First-principles data

Formula	System	Functional	Remark	Bader charge of the reacting S atom at the transition state [e]	Bader charge of the reacting Ru atom at the transition state [e]	Bader charge of the reacting C atom at the transition state [e]
clean Ru(0001) surface	reaction [C4H4S]* + Ru(tmm)(CO)3 → [C4H4S]Ru(tmm)(CO)2* + CO (Ru(tmm)(CO)3 = tricarbonyl(trimethylenemethane)ruthenium) at a full inhibitor layer of thiophene (bound by thiophene → C4H4S*; 2.5 per nm²), simulation cell cross-section 1.57 nm²	r2SCAN+rVV10	an unconfirmed saddle	-0.17	0.82	0.59